Simulation summary

BiNbCl (P3m1), 2D sheet, 4 layers | LDA (remark: doubtful: the differences between the cells may be largely numerical noise or rounding) | N(E) within ~0.2 eV of EF: 0.577 states/eV per atom
TiPI (P3m1), sheet, 3 layers | PBE+D3(BJ) (remark: doubtful) | E_vac − EF: 3.7 eV
BiSbS3 (R3m) | PBE+D3(BJ) | theoretical lowest direct band-gap energy E_dir: 0.388 eV
CdLaLiP2 (Pmmm) | PET-OMAD-S (machine-learned potential) | G_VRH: 31.43 GPa | Hill Young's modulus EH: 81.13 GPa | ν (Hill average): 0.291
In2GaAl2P5 (Cm), Sb substituting for P (site 3 of 5), 1 in 15 | MACE-MPA-0 (machine-learned potential) | energy of substitution: 0.6 eV
ordered Zr0.25Ti0.75N (Cmmm), Mo_Zr center, 1 in 4 | r2SCAN (remark: doubtful: it includes the strain energy of another functional's geometry) | energy of substitution: 2.7 eV
ordered Ge0.25Si0.75 (Pmn2_1), (010) surface, 7.8 Å film, hydrogen-capped | PBE (remark: doubtful: it includes the strain energy of another functional's geometry) | surface energy referenced to the bulk and molecular H2: 0.216 J m⁻²
ordered In0.5Ga0.5S (Pmn2_1), (100) surface, 5.7 Å film | LAK | E_vac − E_CBM: 4.9 eV
Sc3GaN4 (Pm-3m) | r2SCAN | cell volume per atom: 11 Å^3/atom
alpha-Co (P6_3/mmc), (10-10) surface, 8.5 Å film | PBEsol | specific surface energy: 2.7 J m⁻²; vs experimental value: Co (β (HCP), P63/mmc): mean surface energy = 2.1 J/m²
MoTi (Pm-3m) | LDA | N(E) within ~0.4 eV of EF: 1.507 states/eV per atom
ordered BiSbSe0.5Te2.5 (Pm), 2D sheet, 1 layer | rev-vdW-DF2 | theoretical energy gap: 0.8 eV